compound  symmetry  system  theory  remark  result
amorphous In-Ga mixed oxide with a molar In-to-Ga ratio of 1:2  -  Ga atom (bonded to 4 O; to 5 O without the defect; 2.21 Å from the defect) at an O vacancy holding one H (charge +1; as H on metal; the missing O was bonded to 2 In and 2 Ga; nearest metals Ga at 1.8 Å, Ga at 2.2 Å, In at 2.3 Å, In at 2.7 Å and Ga at 3.5 Å)  HSE06 on r²SCAN geometries  such values missed their lab check; a learned potential made the glass; includes a lasting rearrangement of the glass; the sign means little, as η is near 1  nuclear quadrupole coupling constant C_Q of ⁷¹Ga 14.2 MHz
proton bound to O at the head-to-tail 90° domain wall on (011) in polar orthorhombic (Pca21) HfO2  -  a twin that exchanges b and c, by the operation (a,c,b), charge +1, defect at (0.25, 0.75, 0.75) of the non-polar parent's cell, 3-fold O site, one defect per 74 Å² of wall, wall moving with oxygen staying in its cation tetrahedron  HSE06 on r²SCAN+rVV10 geometries  not checked against measurements; the periodic cell distorts the wall's potential step; the wall slides freely from some places; uncorrected for its images' field, which can attract the wall  ΔE_barrier for the DW to pass the defect, overall, easier direction 0.383 eV; overall barrier to wall passage through the defect, higher-barrier direction 0.616 eV
4H-silicon carbide  -  As_C, 4H phase, 1×10²⁰ cm⁻³ defects on C h sites, charge state +1, without free-carrier scattering, orientationally averaged  HSE06 (partly with r²SCAN force constants) + T-matrix and Boltzmann transport  the same calculation in r2SCAN missed its lab check on dopants that give free carriers; the defect's scattering is probably a little low  phonon thermal conductivity at 200 K 317 W m⁻¹ K⁻¹; phonon thermal conductivity at 400 K 143 W m⁻¹ K⁻¹; phonon thermal conductivity at 600 K 98.1 W m⁻¹ K⁻¹
amorphous In-Ga-Zn-O (In:Ga:Zn = 1:3:2)  -  Ga atom (neighbours O at 1.83, 1.84, 1.85 and 1.87 Å; nearest metal Ga at 3.04 Å; 4.5 Å from the defect) at an O vacancy (charge +1; the missing O was bonded to 2 In and 1 Ga; nearest metals In at 1.6 Å, In at 2.3 Å, Ga at 2.8 Å, Zn at 3.3 Å and Ga at 3.4 Å)  r²SCAN  not checked against measurements; a learned potential made the glass; this method's Ga and In couplings were 30 to 70% too small in two measured radicals; the isotropic part lacks core polarization; this form is never the stable one in HSE06  A_iso(⁶⁹Ga) 53.1 MHz; smallest-magnitude ⁶⁹Ga A-tensor principal value 50.7 MHz; ⁶⁹Ga hyperfine coupling A_yy (intermediate-magnitude principal value) 50.9 MHz; ⁶⁹Ga hyperfine principal value (largest in magnitude) 57.6 MHz
CaF2(111)  -  reaction Ca(hfac)* + F* + Hhfac(g) → Ca(hfac)2* + HF(g) at a top Ca atom (originally bonded to 7 F), 1.52 nm^2 surface supercell  r²SCAN+rVV10  not checked against measurements  reaction energy of the ligand's uptake -0.19 eV
cubic carbon (C)  #227  stretched along [100] with all other stress components relaxed to a constant 4 GPa hydrostatic pressure, stress and strain in excess of their hydrostatic values  GGA-PBEsol  -  σ_true at 15% tensile strain 136.1 GPa; σ_true at 17.5% tensile strain 153.2 GPa; σ_true at 20% tensile strain 168.4 GPa; σ_true at 22.5% tensile strain 181.4 GPa; σ_true at 25% tensile strain 192.8 GPa; σ_true at 27.5% tensile strain 202.5 GPa
amorphous In-Ga mixed oxide with a molar In-to-Ga ratio of 1:5  -  In atom (neighbours O at 2.08, 2.09, 2.10, 2.22 and 2.38 Å; nearest metal Ga at 2.92 Å; 2.24 Å from the defect) at an O vacancy (charge +1; the missing O was bonded to 2 In and 2 Ga; nearest metals Ga at 2.1 Å, In at 2.2 Å, In at 2.2 Å, Ga at 2.6 Å and Ga at 3.1 Å)  r²SCAN  a learned potential made the glass; this form is never the stable one in HSE06  integrated s spin density within the atom's PAW sphere 0.042 electrons; p-orbital spin population in the atom's PAW sphere 0.035 electrons; d-orbital spin population in the atom's PAW sphere 0.012 electrons
Si0.5Ge0.5(100)-(2×1):H (1 H per dimer atom)  -  reaction Ge-H* + BCl3 → Ge-Cl* + BHCl2, cell footprint 1.22 nm², gas pressure set to 10 Pa  transition-state theory on HSE06-D3(BJ)//r²SCAN+rVV10  r2SCAN+rVV10 missed its lab check on sticking probabilities; one random arrangement of the alloy  base-10 logarithm of the per-site net rate in s⁻¹ at 150 °C, assuming no competing reactions -1.4; base-10 logarithm of the per-site net rate in s⁻¹ at 250 °C, assuming no competing reactions -1.1; base-10 logarithm of the per-site net rate in s⁻¹ at 350 °C, assuming no competing reactions -0.8; base-10 logarithm of the per-site net rate in s⁻¹ at 450 °C, assuming no competing reactions -0.6
Fe_Mo point defect in suspended monolayer 2H-MoTe2  -  -  HSE  such values missed their lab check  ε(2+/1+) − E_v -0.32 eV; E_c − ε(2+/1+) 1.89 eV; (+2/+1) charge transition level relative to the vacuum level -5.53 eV; ε(1+/0) − E_v 0.34 eV; E_c − ε(1+/0) 1.23 eV; (+1/0) charge transition level relative to the vacuum level -4.87 eV
NH2NH adsorbed on Mo(110) precovered with 3.6 Br per nm²  -  1.12 nm² cell  rev-vdW-DF2  -  nearest surface Mo distance from adsorbate N 2.12 angstrom; d(N–H) in the adsorbate 1.03 angstrom; d(N–N) in the adsorbate 1.46 angstrom
amorphous In-Ga-Zn oxide (In:Ga:Zn = 10:1:1)  -  In atom (bonded to 6 O; 3.38 Å from the defect) at an O vacancy (charge +2; the missing O was bonded to 2 In and 1 Zn; nearest metals In at 2.1 Å, Zn at 2.2 Å, In at 2.6 Å, In at 3.3 Å and In at 3.4 Å)  HSE06 on r²SCAN geometries  such values missed their lab check, which had only other elements; a learned potential made the glass  ¹¹⁵In nuclear quadrupole coupling constant (C_Q) -284 MHz
InGaZnO4 in the amorphous state  -  Zn atom (bonded to 5 O; to 4 O without the defect; 3.41 Å from the defect) at an O vacancy (charge +2; the missing O was bonded to 2 In and 2 Zn; nearest metals Zn at 2.2 Å, In at 2.3 Å, In at 2.4 Å, Zn at 2.5 Å and Zn at 3.4 Å)  LAK on r²SCAN geometries  such values missed their lab check; a learned potential made the glass  electric quadrupole interaction constant C_Q(⁶⁷Zn) -24.9 MHz